Simulation summary

Q: What does r²SCAN+rVV10 give for W2MoTe6 [P-6m2]?
A: The calculated width of the largest electronic gap close to EF is 0.963 eV and the calculated energy of the lowest unoccupied state relative to the highest occupied state is 0.963 eV.